At the transition-state theory on r2SCAN+rVV10 level, the reaction MoO2Cl2 → MoO2Cl* + Cl* at a full inhibitor layer of ethanol (bound by EtOH → C2H5O* + ½ H2; 4.2 per nm²), less one molecule per cell, on clean Pt(111) (surface cell area 1.67 nm², p = 10 Pa) (remark: not checked against measurements; a lower path may exist; from a constrained structure, not a true saddle; the top may be a constrained point on the way into the layer; with estimated vibrations) shows an Arrhenius activation energy of the reaction from the adsorbed state at 400 °C of 0.74 eV, a log10 of the attempt frequency for reaction from the adsorbed state in s⁻¹ at 400 °C of 13.6, a log10 of the rate constant from the adsorbed state in s⁻¹ at 400 °C of 8.0, a log10(k_rev/s⁻¹) at 400 °C of 6.3 and a log10 of the site-normalised forward rate (s⁻¹) at 400 °C, reverse step neglected of 2.6.
According to transition-state theory on optB88-vdW//r2SCAN+rVV10, the reaction Hf(NMe2)4 → C8H23HfN4* + H* (by C-H scission, on the surface's metal atoms; Hf(NMe2)4 = tetrakis(dimethylamido)hafnium) on (2×1)-O/W(110) with 1/2 ML of O at 3-fold sites (surface cell area 1.13 nm², p = 10 Pa) (remark: r2SCAN+rVV10 missed its lab check on sticking probabilities; the adsorbed molecule has a nearly broken bond; with estimated vibrations) has an Arrhenius activation energy of the reaction from the adsorbed state at 250 °C of 0.53 eV and a log10 of the rate constant from the adsorbed state in s⁻¹ at 250 °C of 8.0.
According to transition-state theory on optB88-vdW//r2SCAN+rVV10, the reaction PH3 → PH2* + H* (with the H going to the surface's N, opening one of the surface's Si-N bonds) on a-Si3N4 with 4.3 NH2/nm² and 4.3 NH/nm² (surface cell area 1.16 nm², p = 10 Pa) (remark: r2SCAN+rVV10 missed its lab check on sticking probabilities; an unconfirmed saddle; its edge-sharing tetrahedra may be unusually reactive; one patch of a glass that a learned potential made; the saddle may be that of another motion; the slab has a lower form; with estimated vibrations) has an Arrhenius activation energy of the reaction from the adsorbed state at 250 °C of 1.09 eV, a log10 of the rate constant from the adsorbed state in s⁻¹ at 250 °C of 0.5, a log10(k_rev/s⁻¹) at 250 °C of 5.2 and a log10 of the site-normalised forward rate (s⁻¹) at 250 °C, reverse step neglected of -7.1.
At the transition-state theory on ωB97M-V//r2SCAN+rVV10 level, the reaction Ru(chd)(CO)3 → Ru(chd)(CO)2* + CO (Ru(chd)(CO)3 = tricarbonyl(1,3-cyclohexadiene)ruthenium) at a full inhibitor layer of acetic acid (bound by AcOH + OH* → C2H3O2* + H2O; 3.4 per nm²) on amorphous SiO2 with 4.1 OH per 100 Å² of surface (surface cell area 1.45 nm², p = 10 Pa) (remark: not checked against measurements; one patch of a glass that a learned potential made; the slab has a lower form; with estimated vibrations) shows an Arrhenius activation energy of the reaction from the adsorbed state at 250 °C of 1.46 eV, a log10 of the rate constant from the adsorbed state in s⁻¹ at 250 °C of -0.1, a log10(k_rev/s⁻¹) at 250 °C of 9.5, an Ea for desorption of the gaseous product (Arrhenius, 250 °C) of 0.27 eV, a 250 °C desorption rate constant of the gaseous product, as log10(k/s⁻¹) of 10.9 and a log10 γ (γ = reaction probability per collision) at 250 °C of -11.5.
According to transition-state theory on HSE06-D3(BJ)//r2SCAN+rVV10, the reaction O-H* + GaMe3 → O-GaMe2* + CH4 (GaMe3 = trimethylgallium) at a full inhibitor layer of (dimethylamino)trimethylsilane (bound by SiMe3(NMe2) + H* → SiC3H9* + C2H7N; 2.7 per nm²), less one molecule per cell, on amorphous Al2O3 with 7.2 OH per 100 Å² of surface (surface cell area 1.11 nm², p = 10 Pa) (remark: not checked against measurements; one patch of a glass that a learned potential made; the slab has a lower form; with estimated vibrations) has an Arrhenius activation energy of the reaction from the adsorbed state at 250 °C of 0.49 eV, a log10 of the rate constant from the adsorbed state in s⁻¹ at 250 °C of 8.5, a log10(k_rev/s⁻¹) at 250 °C of -7.0, an Ea for desorption of the gaseous product (Arrhenius, 250 °C) of 0.18 eV, a 250 °C desorption rate constant of the gaseous product, as log10(k/s⁻¹) of 10.8 and a log10 γ (γ = reaction probability per collision) at 250 °C of 0.0.
At the transition-state theory on HSE06-D3(BJ)//r2SCAN+rVV10 level, the reaction GeH4 → GeH3* + H* on bare Si0.5Ge0.5(100), with buckled dimers (p(2×2)) (1.22 nm² cell, gas at 10 Pa) (remark: r2SCAN+rVV10 missed its lab check on sticking probabilities; a lower path may exist; one random arrangement of the alloy) shows an Arrhenius activation energy of the reaction from the adsorbed state at 250 °C of 0.49 eV, a log10 of the rate constant from the adsorbed state in s⁻¹ at 250 °C of 7.6, a log10(k_rev/s⁻¹) at 250 °C of -4.2 and a log10 of the site-normalised forward rate (s⁻¹) at 250 °C, reverse step neglected of 2.1.
At the transition-state theory on r2SCAN+rVV10 level, the reaction [C6H5N]H* + RuO4 → [C6H5N]ORuO2(OH)* at a full inhibitor layer of aniline (bound by aniline → C6H6N* + ½ H2; 5.4 per nm²) on bare Cu(111) (1.48 nm² cell, gas at 10 Pa) (remark: not checked against measurements; with estimated vibrations) shows an Arrhenius activation energy of the reaction from the adsorbed state at 250 °C of 0.66 eV, a log10 of the attempt frequency for reaction from the adsorbed state in s⁻¹ at 250 °C of 11.6, a log10 of the rate constant from the adsorbed state in s⁻¹ at 250 °C of 5.2, a log10(k_rev/s⁻¹) at 250 °C of -2.6 and a log10 γ (γ = reaction probability per collision) at 250 °C of -5.2.
At the transition-state theory on rev-vdW-DF2//r2SCAN+rVV10 level, the reaction Ru(chd)(CO)3 → Ru(chd)(CO)2* + CO (Ru(chd)(CO)3 = tricarbonyl(1,3-cyclohexadiene)ruthenium) on amorphous TiO2 with 4.1 OH per 100 Å² of surface (surface cell area 1.46 nm², p = 10 Pa) (remark: this method missed its lab check on sticking probabilities; a lower path may exist; one patch of a glass that a learned potential made) shows an Arrhenius activation energy of the reaction from the adsorbed state at 250 °C of 1.71 eV, a log10 of the rate constant from the adsorbed state in s⁻¹ at 250 °C of -3.3, a log10(k_rev/s⁻¹) at 250 °C of 8.6 and a log10 γ (γ = reaction probability per collision) at 250 °C of -14.6.
At the transition-state theory on rev-vdW-DF2//r2SCAN+rVV10 level, the reaction Ru(EtCp)2 → C14H17Ru* + H* (by C-H scission, on the surface's metal atoms; Ru(EtCp)2 = bis(ethylcyclopentadienyl)ruthenium) at a full inhibitor layer of benzotriazole (bound by benzotriazole → C6H4N3* + ½ H2; 5.0 per nm²), less one molecule per cell, on clean TiN(100) (surface cell area 1.78 nm², p = 10 Pa) (remark: not checked against measurements; from a constrained structure, not a true saddle; with estimated vibrations) shows an Arrhenius activation energy of the reaction from the adsorbed state at 250 °C of 3.69 eV, a log10 of the rate constant from the adsorbed state in s⁻¹ at 250 °C of -22.1 and a log10 γ (γ = reaction probability per collision) at 250 °C of -35.8.
At the transition-state theory on HSE06-D3(BJ)//r2SCAN+rVV10 level, the reaction [C5H7O2]* + Ru(tmm)(CO)3 → [C5H7O2]Ru(tmm)(CO)2* + CO (Ru(tmm)(CO)3 = tricarbonyl(trimethylenemethane)ruthenium) at a full inhibitor layer of acetylacetone (enol) (bound by Hacac + OH* → C5H7O2* + H2O; 2.8 per nm²) on Cu2O(100) surface bearing 5.6 bridging OH groups per nm², representing the native oxide of copper (surface cell area 1.43 nm², p = 10 Pa) (remark: not checked against measurements; an unconfirmed saddle; with estimated vibrations) shows an Arrhenius activation energy of the reaction from the adsorbed state at 250 °C of 2.23 eV, a log10 of the rate constant from the adsorbed state in s⁻¹ at 250 °C of -9.1, a log10(k_rev/s⁻¹) at 250 °C of 4.0 and a log10 γ (γ = reaction probability per collision) at 250 °C of -23.5.
At the transition-state theory on r2SCAN+rVV10 level, the reaction MoCl5 → MoCl4* + Cl* at a full inhibitor layer of bis(dimethylamino)dimethylsilane (bound by SiMe2(NMe2)2 → SiC6H17N2* + ½ H2; 1.9 per nm²), less one molecule per cell, on clean Ru(0001) (surface cell area 1.57 nm², p = 10 Pa) (remark: not checked against measurements; with estimated vibrations) shows an Arrhenius activation energy of the reaction from the adsorbed state at 400 °C of 0.17 eV, a log10 of the attempt frequency for reaction from the adsorbed state in s⁻¹ at 400 °C of 13.2, a log10 of the rate constant from the adsorbed state in s⁻¹ at 400 °C of 11.9, a log10(k_rev/s⁻¹) at 400 °C of 9.9 and a log10 of the site-normalised forward rate (s⁻¹) at 400 °C, reverse step neglected of 4.1.
At the transition-state theory on rev-vdW-DF2//r2SCAN+rVV10 level, the reaction O-H* + SiH4 → O-SiH3* + H2 on amorphous HfO2 with 6.7 OH per nm² (1.19 nm² cell, gas at 10 Pa) (remark: this method missed its lab check on sticking probabilities; one patch of a glass that a learned potential made) shows an Arrhenius activation energy of the reaction from the adsorbed state at 250 °C of 0.74 eV, a log10 of the rate constant from the adsorbed state in s⁻¹ at 250 °C of 4.1, a log10(k_rev/s⁻¹) at 250 °C of 0.5 and a log10 γ (γ = reaction probability per collision) at 250 °C of -8.1.
According to transition-state theory on optB88-vdW//r2SCAN+rVV10, the reaction MoCl5 → MoCl4* + Cl* at a full inhibitor layer of (dimethylamino)trimethylsilane (bound by SiMe3(NMe2) + H* → SiC3H9* + C2H7N; 2.7 per nm²), less one molecule per cell, on amorphous WO3 with 4.1 OH per nm² (a model of tungsten's native oxide) (1.46 nm² cell, gas at 10 Pa) (remark: not checked against measurements; from a constrained structure, not a true saddle; one patch of a glass that a learned potential made; with estimated vibrations) has an Arrhenius activation energy of the reaction from the adsorbed state at 400 °C of 0.36 eV, a log10 of the rate constant from the adsorbed state in s⁻¹ at 400 °C of 10.5, a log10(k_rev/s⁻¹) at 400 °C of 10.2 and a log10 of the site-normalised forward rate (s⁻¹) at 400 °C, reverse step neglected of 3.8.
At the transition-state theory on r2SCAN+rVV10 level, the reaction MoOF4 → MoOF3* + F* on OH-covered wurtzite CoO(0001) (5.7 bridging OH/nm²) as a model for the native oxide on Co (surface cell area 1.40 nm², p = 10 Pa) (remark: this method missed its lab check on sticking probabilities; a higher saddle may lie on the way; includes a rearrangement of the surface; other bonds change too) shows an Arrhenius activation energy of the reaction from the adsorbed state at 250 °C of 0.65 eV, a log10 of the attempt frequency for reaction from the adsorbed state in s⁻¹ at 250 °C of 13.0, a log10 of the rate constant from the adsorbed state in s⁻¹ at 250 °C of 6.7 and a log10 of the site-normalised forward rate (s⁻¹) at 250 °C, reverse step neglected of 4.2.
According to transition-state theory on r2SCAN+rVV10, the reaction Mo(CO)6 → Mo(CO)5* + CO on silicon (100)-(2×1) surface in which every dimer carries one OH group and one hydrogen atom (OH always on the same side of the row) (surface cell area 1.18 nm², p = 10 Pa) (remark: this method missed its lab check on sticking probabilities) has an Arrhenius activation energy of the reaction from the adsorbed state at 250 °C of 1.30 eV, a log10 of the attempt frequency for reaction from the adsorbed state in s⁻¹ at 250 °C of 12.8, a log10 of the rate constant from the adsorbed state in s⁻¹ at 250 °C of 0.2, a log10(k_rev/s⁻¹) at 250 °C of 8.4 and a log10 γ (γ = reaction probability per collision) at 250 °C of -13.1.
At the transition-state theory on rev-vdW-DF2//r2SCAN+rVV10 level, the reaction Hf(NMe2)4 → C8H23HfN4* + H* (by C-H scission; Hf(NMe2)4 = tetrakis(dimethylamido)hafnium) at a full inhibitor layer of acetic acid (bound by AcOH → C2H3O2* + ½ H2; 6.8 per nm²), less one molecule per cell, on clean Co(0001) (surface cell area 1.47 nm², p = 10 Pa) (remark: not checked against measurements; an unconfirmed saddle; with estimated vibrations) shows an Arrhenius activation energy of the reaction from the adsorbed state at 250 °C of 1.58 eV, a log10 of the rate constant from the adsorbed state in s⁻¹ at 250 °C of -5.4 and a log10 γ (γ = reaction probability per collision) at 250 °C of -18.5.
At the transition-state theory on r2SCAN+rVV10 level, the reaction [CH3O3S]* + Mo(CO)6 → [CH3O3S]Mo(CO)5* + CO at a full inhibitor layer of methanesulfonic acid (bound by MeSO3H → CH3SO3* + ½ H2; 5.9 per nm²), less one molecule per cell, on clean Mo(110) (surface cell area 1.54 nm², p = 10 Pa) (remark: not checked against measurements; the reference layer relaxed to a lower form; with estimated vibrations) shows an Arrhenius activation energy of the reaction from the adsorbed state at 250 °C of 1.01 eV, a log10 of the attempt frequency for reaction from the adsorbed state in s⁻¹ at 250 °C of 9.0, a log10 of the rate constant from the adsorbed state in s⁻¹ at 250 °C of -0.8, a log10(k_rev/s⁻¹) at 250 °C of 8.5 and a log10 γ (γ = reaction probability per collision) at 250 °C of -13.8.
According to transition-state theory on rev-vdW-DF2//r2SCAN+rVV10, the reaction MoOCl4 → MoOCl3* + Cl* on bare NiSi(010), in the setting Pnma, whose b is the shortest axis (1.13 nm² cell, gas at 10 Pa) (remark: this method missed its lab check on sticking probabilities; a structure isn't fully relaxed; the path was followed in a higher electronic state; the slab has a lower form) has an Arrhenius activation energy of the reaction from the adsorbed state at 250 °C of 0.05 eV, a log10 of the rate constant from the adsorbed state in s⁻¹ at 250 °C of 11.8, a log10(k_rev/s⁻¹) at 250 °C of 7.3 and a log10 of the site-normalised forward rate (s⁻¹) at 250 °C, reverse step neglected of 4.2.
According to transition-state theory on HSE06-D3(BJ)//r2SCAN+rVV10, the reaction O-H* + HfCp(OMe)3 → O-Hf(C5H5)(OMe)2* + MeOH (HfCp(OMe)3 = (cyclopentadienyl)trimethoxohafnium) on amorphous Ta2O5 with 4.7 OH per 100 Å² of surface (surface cell area 1.27 nm², p = 10 Pa) (remark: r2SCAN+rVV10 missed its lab check on sticking probabilities; includes a rearrangement of the surface; one patch of a glass that a learned potential made; the slab has a lower form; with estimated vibrations) has an Arrhenius activation energy of the reaction from the adsorbed state at 250 °C of 0.57 eV and a log10 of the rate constant from the adsorbed state in s⁻¹ at 250 °C of 8.7.
According to transition-state theory on HSE06-D3(BJ)//r2SCAN+rVV10, the reaction [C4H11O3P]* + Ru(tmm)(CO)3 → [C4H11O3P]Ru(tmm)(CO)2* + CO (Ru(tmm)(CO)3 = tricarbonyl(trimethylenemethane)ruthenium) at a full inhibitor layer of butylphosphonic acid (bound by BuPO3H2 + OH* → PC4H10O3* + H2O; 4.5 per nm²), less one molecule per cell, on hydroxylated m-ZrO2(-111) with 4.5 bridging OH/nm² (surface cell area 1.33 nm², p = 10 Pa) (remark: not checked against measurements; from a constrained structure, not a true saddle; the reference layer relaxed to a lower form; with estimated vibrations) has an Arrhenius activation energy of the reaction from the adsorbed state at 250 °C of 2.45 eV, a log10 of the rate constant from the adsorbed state in s⁻¹ at 250 °C of -10.4, a log10(k_rev/s⁻¹) at 250 °C of 6.2 and a log10 γ (γ = reaction probability per collision) at 250 °C of -23.5.
At the transition-state theory on rev-vdW-DF2//r2SCAN+rVV10 level, the reaction Ru(EtCp)2 → C14H17Ru* + H* (by C-H scission; Ru(EtCp)2 = bis(ethylcyclopentadienyl)ruthenium) at a full inhibitor layer of aniline (bound by aniline → C6H6N* + ½ H2; 3.4 per nm²) on bare WC(0001), ending in W (surface cell area 0.88 nm², p = 10 Pa) (remark: not checked against measurements; an unconfirmed saddle; crowded by its periodic images; other bonds change too; with estimated vibrations) shows an Arrhenius activation energy of the reaction from the adsorbed state at 250 °C of 1.32 eV and a log10 of the rate constant from the adsorbed state in s⁻¹ at 250 °C of 0.7.
According to transition-state theory on rev-vdW-DF2//r2SCAN+rVV10, the reaction HfCl4 → HfCl3* + Cl* at a full inhibitor layer of acetylacetone (enol) (bound by Hacac → C5H7O2* + H*; 2.6 per nm²) on bare C54-phase TiSi2(001) (surface cell area 1.57 nm², p = 10 Pa) (remark: not checked against measurements; an unconfirmed saddle; other bonds change too; the inhibitors move aside, over an unknown barrier; the slab has a lower form; with estimated vibrations) has an Arrhenius activation energy of the reaction from the adsorbed state at 250 °C of 1.01 eV, a log10 of the rate constant from the adsorbed state in s⁻¹ at 250 °C of 3.4, a log10(k_rev/s⁻¹) at 250 °C of 9.3 and a log10 of the site-normalised forward rate (s⁻¹) at 250 °C, reverse step neglected of -7.4.
At the transition-state theory on HSE06-D3(BJ)//r2SCAN+rVV10 level, the reaction O-H* + HfCl4 → O-HfCl3* + HCl at a full inhibitor layer of aniline (bound by aniline + OH* → C6H6N* + H2O; 4.3 per nm²), less one molecule per cell, on amorphous InGaZnO4 with 6.9 OH per 100 Å² of surface (surface cell area 1.16 nm², p = 10 Pa) (remark: not checked against measurements; from a constrained structure, not a true saddle; one patch of a glass that a learned potential made; the slab has a lower form; with estimated vibrations) shows an Arrhenius activation energy of the reaction from the adsorbed state at 250 °C of 1.08 eV, a log10 of the rate constant from the adsorbed state in s⁻¹ at 250 °C of 2.7 and a log10 γ (γ = reaction probability per collision) at 250 °C of -3.0.